Calculated properties

Formula & Symmetry & Theory & Remark & ΔH$_{mix}$ relative to TaMoN (P4/nmm) and TaWN (P4/nmm) [meV/atom] \\
\hline
tetragonal tantalum molybdenum tungsten nitride (Ta$_{4}$MoW$_{3}$N$_{4}$) & No. 107 & WC & doubtful: it includes the strain energy of another functional's geometry & -0.884 \\
tetragonal tantalum molybdenum tungsten nitride (Ta$_{4}$Mo$_{3}$WN$_{4}$) & No. 107 & r2SCAN-L & doubtful: it includes the strain energy of another functional's geometry & -0.694 \\